In the lab, ZnSe (F-43m) shows a band gap of 2.8 eV (cubic). Within GW (G0W0 from PBE), zinc-blende ZnSe [F-43m] is found to have a calculated smallest direct gap of 2.334 eV.